{"compound": "W2Ta2S7Se", "space_group": "P3m1", "method": "r2SCAN+D3(BJ)", "minimum optical phonon frequency ω_min at the Γ point (imaginary modes negative) [cm^-1]": 15.11}
{"compound": "Ti5CN4", "space_group": "P-6m2", "method": "MACE-MPA-0 (machine-learned potential)", "minimum optical phonon frequency ω_min at the Γ point (imaginary modes negative) [cm^-1]": 68.74}
{"compound": "Pd2AuIn4", "space_group": "C2/m", "system": "[010]–[001] shear strain: +3%", "method": "GGA-PBEsol", "remark": "doubtful: the k-mesh, or the interpolation on it, may be too coarse", "minimum optical phonon frequency ω_min at the Γ point (imaginary modes negative) [cm^-1]": 63.80}
{"compound": "K4SeTe", "space_group": "P4/mmm", "method": "r²SCAN", "minimum optical phonon frequency ω_min at the Γ point (imaginary modes negative) [cm^-1]": 65.95, "orientation-averaged phonon thermal conductivity at 300 K [W/m-K]": 1.994, "lattice thermal conductivity perpendicular to the c axis at 300 K [W/m-K]": 2.066, "lattice thermal conductivity κL along c at 300 K [W/m-K]": 1.851, "isotopically pure lattice thermal conductivity κ_pure at 300 K, averaged over x, y and z [W/m-K]": 2.012}
{"compound": "Fe3Co4Ge2", "space_group": "P-3m1", "method": "GGA-PBEsol", "minimum optical phonon frequency ω_min at the Γ point (imaginary modes negative) [cm^-1]": 121.0}
{"compound": "SrI2", "space_group": "P-62m", "method": "r²SCAN", "minimum optical phonon frequency ω_min at the Γ point (imaginary modes negative) [cm^-1]": 17.50, "one-third of the trace of the high-frequency dielectric tensor": 4.155, "directionally averaged long-wavelength refractive index": 2.038, "double refraction (ne − no)": -0.020, "observed": "SrI2 (Pbca): refractive index = 2.05 (at 435 nm, Eu-doped)"}
{"compound": "Mn2Ge", "space_group": "P63/mmc", "system": "-0.5% isotropic strain within the (0001) plane", "method": "r²SCAN", "minimum optical phonon frequency ω_min at the Γ point (imaginary modes negative) [cm^-1]": 123.9}
{"compound": "In2Al2N3As", "space_group": "Pmm2", "method": "GGA-PBEsol", "minimum optical phonon frequency ω_min at the Γ point (imaginary modes negative) [cm^-1]": 66.46}
{"compound": "MgZn3Se3Te", "space_group": "P3m1", "method": "GGA-PBEsol", "minimum optical phonon frequency ω_min at the Γ point (imaginary modes negative) [cm^-1]": 37.41, "orientation-averaged phonon thermal conductivity at 300 K [W/m-K]": 8.917, "lattice thermal conductivity perpendicular to the c axis at 300 K [W/m-K]": 10.07, "lattice thermal conductivity κL along c at 300 K [W/m-K]": 6.614, "isotopically pure lattice thermal conductivity κ_pure at 300 K, averaged over x, y and z [W/m-K]": 9.309}
{"compound": "2H delafossite AgAlO2", "system": "+1.5% equibiaxial strain in (11-20), other strain components zero", "method": "GAM", "minimum optical phonon frequency ω_min at the Γ point (imaginary modes negative) [cm^-1]": 53.35, "one-third of the trace of the high-frequency dielectric tensor": 5.436, "directionally averaged long-wavelength refractive index": 2.332}
{"compound": "CsCaScF6", "space_group": "P-6", "method": "r²SCAN", "minimum optical phonon frequency ω_min at the Γ point (imaginary modes negative) [cm^-1]": 71.79, "one-third of the trace of the high-frequency dielectric tensor": 2.609, "directionally averaged long-wavelength refractive index": 1.615, "double refraction (ne − no)": 0.066}
{"compound": "RhCuTe4", "space_group": "P2/m", "system": "[100] axis strained uniaxially by +0.8%", "method": "GGA-PBEsol", "minimum optical phonon frequency ω_min at the Γ point (imaginary modes negative) [cm^-1]": 66.25}
{"compound": "Ti2Ru3Bi2", "space_group": "R3m", "system": "fixed Ti2Ru3Sb2 cell", "method": "HSE", "minimum optical phonon frequency ω_min at the Γ point (imaginary modes negative) [cm^-1]": 100.8}
{"compound": "Pb2NiF6", "space_group": "P-3", "method": "BEEF-vdW", "minimum optical phonon frequency ω_min at the Γ point (imaginary modes negative) [cm^-1]": 16.10}
{"compound": "LiO8", "space_group": "Cm", "system": "[010]–[100] shear strain: +4.5%", "method": "GGA-PBEsol", "remark": "doubtful: the cells may differ in a second way, such as a distortion that only some of them made, so their differences needn't come from the stated change", "minimum optical phonon frequency ω_min at the Γ point (imaginary modes negative) [cm^-1]": -35.61}
{"compound": "YCuP", "space_group": "P-6m2", "method": "HISS", "minimum optical phonon frequency ω_min at the Γ point (imaginary modes negative) [cm^-1]": 148.8}
{"compound": "TlTeH", "space_group": "P-1", "system": "+1.6% isotropic strain within the (100) plane", "method": "rVV10", "remark": "doubtful", "minimum optical phonon frequency ω_min at the Γ point (imaginary modes negative) [cm^-1]": 20.71}
{"compound": "Ni4Au", "space_group": "R-3m", "system": "pressurized to 6 GPa", "method": "CHGNet 0.3.0 (machine-learned potential)", "minimum optical phonon frequency ω_min at the Γ point (imaginary modes negative) [cm^-1]": 22.04}
{"compound": "Cs3AuBr2", "space_group": "I4/mmm", "method": "PET-MAD-S 1.6+D3(BJ) (machine-learned potential)", "minimum optical phonon frequency ω_min at the Γ point (imaginary modes negative) [cm^-1]": 17.96}
{"compound": "Na4GaI5", "space_group": "I4/m", "method": "r²SCAN", "minimum optical phonon frequency ω_min at the Γ point (imaginary modes negative) [cm^-1]": 32.73, "one-third of the trace of the high-frequency dielectric tensor": 3.895, "directionally averaged long-wavelength refractive index": 1.974, "double refraction (ne − no)": 0.111}
{"compound": "Ga2AlAs3", "space_group": "P3m1", "system": "+3.6% biaxial strain in the (0001) plane, other dimensions held", "method": "PET-OMat-S (machine-learned potential)", "minimum optical phonon frequency ω_min at the Γ point (imaginary modes negative) [cm^-1]": 38.80}
{"compound": "PdAuZn", "space_group": "Cm", "system": "-1.5% isotropic strain within the (001) plane", "method": "GGA-PBEsol", "minimum optical phonon frequency ω_min at the Γ point (imaginary modes negative) [cm^-1]": 78.57}
{"compound": "VPd2Au", "space_group": "P4/mmm", "system": "+1.5% uniaxial deformation along [100], cell otherwise fixed", "method": "HSE", "minimum optical phonon frequency ω_min at the Γ point (imaginary modes negative) [cm^-1]": 70.89}
{"compound": "Al4BAs3Sb2", "space_group": "R3m", "system": "pressurized to 2 GPa", "method": "r²SCAN", "minimum optical phonon frequency ω_min at the Γ point (imaginary modes negative) [cm^-1]": 41.43}